First-principles data

Hf$_{0.5}$Zr$_{0.5}$O$_2$ with the monoclinic P21/c structure and 6.25% cationic substitution by Sn, lattice-matched to the polar phase's (001) plane under -2% biaxial strain, own minimum-energy orientation, cation disorder from a single Hf$_{15}$Zr$_{15}$Sn$_2$O$_{64}$ SQS by r²SCAN+rVV10 → mean Bader net atomic charge on tin 2.62 e, mean Bader net atomic charge on hafnium 2.71 e, mean Bader net atomic charge on zirconium 2.68 e, mean Bader net atomic charge on oxygen -1.35 e
monoclinic (P21/c) HfO2 with Sn on 18.8% of the cation sites, stress-free, one quasi-random Hf26Sn6O64 cell by r²SCAN+rVV10 → mean Bader net atomic charge on tin 2.60 e, mean Bader net atomic charge on hafnium 2.73 e, mean Bader net atomic charge on oxygen -1.35 e
tetragonal (P42/nmc) HfO2 with Sn on 3.12% of the cation sites and uncompensated vacancies on 1.56% of the O sites, stress-free, one quasi-random Hf31SnO63 cell by r²SCAN+rVV10 → mean Bader net atomic charge on tin 1.44 e, mean Bader net atomic charge on hafnium 2.73 e, mean Bader net atomic charge on oxygen -1.37 e
HfO$_2$ with the monoclinic P21/c structure and 37.5% cationic substitution by Sn, zero external stress, random alloy modelled by one Hf$_{20}$Sn$_{12}$O$_{64}$ SQS by r²SCAN+rVV10 (remark: the monoclinic phase is strongly distorted) → mean Bader net atomic charge on tin 2.60 e, mean Bader net atomic charge on hafnium 2.73 e, mean Bader net atomic charge on oxygen -1.34 e